Calculated properties

At the transition-state theory on r²SCAN+rVV10 level, the reaction thiophene → C4H4S* (with its ring open) on clean (110) facet of Mo (10 Pa gas pressure, 1.12 nm² cell) (remark: this method missed its lab check on sticking probabilities; the saddle may be that of another motion) shows a Arrhenius activation energy of the reaction from the adsorbed state (250 °C) of 0.08 eV, a log10 of the prefactor of the reaction from the adsorbed state in s⁻¹ (250 °C) of 12.6, a log10 of the rate constant of the reaction from the adsorbed state in s⁻¹ (250 °C) of 11.8, a log10 of the reverse rate constant in s⁻¹ (250 °C) of -2.8 and a log10 of the reaction probability per collision (250 °C) of 0.0.